Computed values

* hexagonal InGaO$_3$: r²SCAN+rVV10 cohesive energy 4.88 eV per atom
* tetragonal zircon BVO (I4$_1$/amd): r²SCAN, corrected for spin-orbit coupling enthalpy of formation -2.02 eV per atom